{"formula": "SrBPO5", "sg": "P3121", "case": "neutral H interstitial, 24-atom cell", "xc": "mBEEF", "remark": "doubtful: differences from other cells or methods may come from unequal k-meshes, smearings or other settings", "largest local spin magnetic moment μ_spin [Bohr magnetons]": 0.378}